the reaction CH3CH(CH3)NCHCO* → CH3CH(CH3)NCH* + CO* on Ni(111) by r2SCAN+rVV10//rev-vdW-DF2 (remark: the same calculation in rev-vdW-DF2 missed its lab check) -> intrinsic activation energy of the surface step, from the adsorbed reactant 0.43 eV
reaction HCl* → Cl* + H* on Ni/Si-terminated NiSi(111) precovered with 3.5 Cl per nm², periodic surface cell of 1.16 square nanometres by RPBE//rev-vdW-DF2 (remark: the reactant is unbound in this method, so this means little) -> intrinsic activation energy of the surface step, from the adsorbed reactant 0.49 eV
reaction Rh(acac)(cod)* → Rh(cyclo[CH2CH2CHCHCH2CHCHCH])(acac)* + H* on Rh(111) precovered with 1.3 acac per nm², 1.57 nm² cell, acac: acetylacetonate, cod: 1,5-cyclooctadiene by optB88-vdW//rev-vdW-DF2 (remark: the same calculation in rev-vdW-DF2 missed its lab check on clean surfaces' barriers) -> intrinsic activation energy of the surface step, from the adsorbed reactant 0.97 eV, transition-state energy relative to that on the clean surface, both referenced to the gas phase 0.28 eV
splitting of cyclo[C(CH2CH3)(SiCl)CHCHCHCH] into cyclo[C(CH2CH3)(Si)CHCHCHCH] and atomic chlorine on silicon-terminated IrSi(011) (all species adsorbed, axes b < a < c) by RPBE//rev-vdW-DF2 (remark: the saddle has no imaginary mode on a rigid slab) -> intrinsic activation energy of the surface step, from the adsorbed reactant 0.02 eV
CH3C(CH3)OH* → CH3C(CH3)O* + H* on Ir(111) by rev-vdW-DF2 (remark: this method missed its lab check) -> intrinsic activation energy of the surface step, from the adsorbed reactant 0.68 eV
reaction Ti(CH3C(CH3)O)* → Ti* + CH3C(CH3)O* on Al-terminated γ-TiAl(110) by rev-vdW-DF2 (remark: this method missed its lab check) -> intrinsic activation energy of the surface step, from the adsorbed reactant 1.69 eV
the reaction CH3C(CH)CC(CH)CH3* → CH3C(C)CC(CH)CH3* + H* on Ru(10-11) by optB88-vdW//rev-vdW-DF2 (remark: the same calculation in rev-vdW-DF2 missed its lab check) -> intrinsic activation energy of the surface step, from the adsorbed reactant 0.67 eV
dissociation of adsorbed cyclo[CH(SiCl)CHCHCHCH] into adsorbed Cp and adsorbed SiCl on Ru/Si-terminated CsCl-type RuSi(110) by r2SCAN+rVV10//rev-vdW-DF2 (remark: the same calculation in rev-vdW-DF2 missed its lab check) -> intrinsic activation energy of the surface step, from the adsorbed reactant 0.75 eV
SiF2N(CH3)2(ads) → N(CH3)2(ads) + SiF2(ads) on RhSi(011) with Si termination, MnP structure type, axes b < a < c by optB88-vdW//rev-vdW-DF2 (remark: the same calculation in rev-vdW-DF2 missed its lab check) -> intrinsic activation energy of the surface step, from the adsorbed reactant 0.51 eV
dissociation of Mo(NH2)(CO)* into Mo(NH2)* and CO* on Mo/N-terminated β-Mo2N(001) by rev-vdW-DF2 (remark: this method missed its lab check) -> intrinsic activation energy of the surface step, from the adsorbed reactant 0.60 eV
MoCl4* → MoCl3* + Cl* on Mo(111) by optB88-vdW//rev-vdW-DF2 (remark: the same calculation in rev-vdW-DF2 missed its lab check; it probably has a faster way to split; the saddle is mainly another motion than the bond's breaking; further bonds break past the saddle) -> intrinsic activation energy of the surface step, from the adsorbed reactant 0.10 eV, TS energy vs. gas-phase reactant -5.56 eV
MoO* dissociation to Mo* and O* on the Si-terminated Mo5Si3(110) surface by RPBE//rev-vdW-DF2 (remark: the saddle has no imaginary mode on a rigid slab) -> intrinsic activation energy of the surface step, from the adsorbed reactant 0.96 eV
fragmentation of cyclo[C(CH2CH3)(SiH)CHCHCHCH] into EtCp and SiH (all species adsorbed) on the (100) plane of delta-phase Ni2Si (Ni termination, axes ordered b < a < c) by RPBE//rev-vdW-DF2 -> intrinsic activation energy of the surface step, from the adsorbed reactant 0.60 eV
reaction Mo((CH3)3CN)* → Mo* + (CH3)3CN* on Si-terminated tetragonal MoSi2(112) by r2SCAN+rVV10//rev-vdW-DF2 (remark: the same calculation in rev-vdW-DF2 missed its lab check; a much lower path may exist) -> intrinsic activation energy of the surface step, from the adsorbed reactant 1.81 eV
reaction Ti(cyclo[CCHCHCHCH])* → Ti* + cyclo[CCHCHCHCH]* on Si-terminated C49-TiSi2(021) (axes a < c < b) by RPBE//rev-vdW-DF2 -> intrinsic activation energy of the surface step, from the adsorbed reactant 2.00 eV
AlH(acac)(ads) → AlH(ads) + acac(ads) on Cu(111), acac: acetylacetonate by RPBE//rev-vdW-DF2 -> intrinsic activation energy of the surface step, from the adsorbed reactant 2.42 eV